DFT results

Q: What does r²SCAN give for orthorhombic ScZr₂Sn (Cmcm)?
A: The density is 6.42 g/cm³, the energy above competing phases is 62 meV/atom, the cohesive energy is 5.08 eV/atom and the states at Fermi level is 0.84 per eV per atom.

Task: estimate the r2SCAN+U+rVV10 result for β′-molybdic oxide.
Answer: density 4.69 g/cm³ and energy above competing phases -46 meV/atom
Experimentally, MoO3 (Pnma) has a density of 4.7 g/cm³ (298 K).

Task: estimate the r2SCAN+U result for laihunite (Fe₃Si₂O₈).
Answer: density 4.08 g/cm³ and energy above competing phases 44 meV/atom
Experimentally, it has a density of 4.09 g/cm³ (laihunite).

Q: What does r²SCAN give for tetragonal Cu₂MgSiS₄ (I4̄2m)?
A: The density is 3.44 g/cm³, the energy above competing phases is 3 meV/atom and the cohesive energy is 4.09 eV/atom.
When Cu2MgSiS4 (phase not stated) is measured, the density is 3.392 g/cm³ (X-ray density, orthorhombic).

Task: estimate the r2SCAN+rVV10 result for tetragonal CuGa₅Se₈ (P4̄2m).
Answer: density 5.29 g/cm³, energy above competing phases 0 meV/atom and cohesive energy 3.58 eV/atom

Q: What does r²SCAN give for hexagonal Dy₃WO₆(BO₃) (P6₃)?
A: The density is 8.30 g/cm³ and the energy above competing phases is 2 meV/atom.

Q: What does r2SCAN+rVV10 give for tetragonal Ba₃Nb₂O₇ (I4/mmm)?
A: The density is 6.55 g/cm³, the energy above competing phases is -4 meV/atom, the cohesive energy is 6.46 eV/atom and the states at Fermi level is 0.22 per eV per atom.

Task: estimate the r²SCAN result for CaSbO3 (P21/c).
Answer: density 5.24 g/cm³, energy above competing phases 140 meV/atom and cohesive energy 4.83 eV/atom